First-principles data

- ordered BaLaSb0.5As0.5 (space group Cmcm, No. 63): r²SCAN average bond length from As to its 9 closest atoms 3.464 Å